{"compound": "β-Si₃N₄(0001) passivated by 6.0 NH₂ and 6.0 NH per nm²", "system": "etch step (*N)2(*NH)Si(NH2) + HF(g) + NH3(g) → (*N)2(*NH)SiF + NH3(g) + NH3(g) (HF replacing NH2, with NH3 as the proton's relay), periodic surface cell, 1.50 nm² in area", "method": "rev-vdW-DF2//r²SCAN+rVV10", "remark": "not checked against measurements", "combined adsorption energy of the two reactant molecules before reaction (negative = exothermic) [eV]": -1.16, "ΔE_rxn (separated reactants → separated products) [eV]": -0.95}
{"compound": "α-cristobalite SiO₂(101) surface with a single-silanol density of 4.9 nm⁻²", "system": "reaction O-Mg(C5H5)* + H2O + H2O → O-Mg(OH)* + CpH + H2O (co-reactant's ligand exchange; following O-H* + MgCp2 → O-Mg(C5H5)* + CpH; the grafted Mg is bonded to one O and one OH of the surface), slab model with a 1.63 nm² lateral cell", "method": "ωB97M-V//r²SCAN+rVV10", "remark": "not checked against measurements", "ΔE_coads, both molecules before reaction, negative means bound [eV]": -1.88, "ΔE_rxn from the separated reactants to the separated products [eV]": -0.06, "reaction energy from separated reactants to adsorbed products, before desorption [eV]": -1.58, "ΔE_des for release of both gas-phase products [eV]": 1.52}
{"compound": "Si(100)-(2×1) surface with every surface dimer terminated by one H per atom", "system": "etch step (*Si)2(*SiH)SiH + HF(g) + HF(g) → (*Si)2(*SiH)SiF + HF(g) + H2(g) (HF replacing H, with a second HF as the proton's relay), periodic surface cell, 1.18 nm² in area", "method": "RPBE//r²SCAN+rVV10", "remark": "not checked against measurements", "combined adsorption energy of the two reactant molecules before reaction (negative = exothermic) [eV]": -0.01, "ΔE_rxn (separated reactants → separated products) [eV]": -0.85, "reaction energy from the separated reactants to the adsorbed products, before desorption [eV]": -0.87, "energy to desorb both gaseous products [eV]": 0.02}
{"compound": "Ge(110) with a monolayer of H (one on each outermost Ge atom)", "system": "etch step (*Ge)(*GeH)2GeH + H2O(g) + H2O(g) → (*Ge)(*GeH)2Ge(OH) + H2(g) + H2O(g) (H2O replacing H, with a second H2O as the proton's relay), simulation box with 1.36 nm² in-plane area", "method": "RPBE//r²SCAN+rVV10", "remark": "not checked against measurements", "combined adsorption energy E_ads of both molecules in the pre-reaction complex (negative if favourable) [eV]": -0.13, "ΔE (separated reactants → separated products) [eV]": 0.10, "reaction energy from separated reactants to adsorbed products [eV]": 0.01, "ΔE_des for removal of both gas-phase products [eV]": 0.09}